Calculated properties

The reaction Si-Si + H2 → Si-H + H-Si of one molecule with one Si-Si bond in silicon-rich hydrogenated amorphous silicon nitride (SiN:H) with 13% H (modelled as Si52N56H16) (at one 2.37 Å bond picked as typical, with the attacked Si bonded to 2 N and 2 Si, and the leaving Si to 1 H, 2 N and 1 Si at angles of 100°, 114° and 119° to the bond, in the product) was studied in r2SCAN+rVV10 (remark: the glass is a bond-switching model), where its distance from the attacked Si to the leaving Si equals 3.00 Å, its distance from the attacked Si to the molecule's attacking H equals 1.55 Å, its distance from the molecule's attacking H to the transferred H equals 2.13 Å and its distance from the leaving Si to the transferred H equals 1.50 Å.